DFT results

PBEsol run on Hg2SeTe [R3m] finished: calculated density = 7.938 g cm⁻³, mean nearest-neighbour distance = 2.700 Å, lattice parameter along the a axis = 4.480 Å, c = 21.94 Å, ⟨dNN⟩ (Hg site, 4-fold coordination) = 2.745 Å
PBE run on PbCaF4 [R-3m] finished: calculated density = 5.588 g cm⁻³, mean nearest-neighbour distance = 2.421 Å, lattice parameter along the a axis = 4.078 Å, c = 40.03 Å, ⟨dNN⟩ (Pb site, 8-fold coordination) = 2.567 Å
PBE run on HgSb4 [P21/c] finished: calculated density = 6.622 g cm⁻³, mean nearest-neighbour distance = 2.840 Å, lattice parameter along the a axis = 6.552 Å, lattice constant b = 5.516 Å, c = 9.663 Å, conventional unit-cell parameter β = 99.05 degrees
PBE run on Al2CaHfO6 [R32] finished: calculated density = 6.036 g cm⁻³, mean nearest-neighbour distance = 1.953 Å, lattice parameter along the a axis = 5.262 Å, c = 12.69 Å, ⟨dNN⟩ (Ca site, 3-fold coordination) = 2.247 Å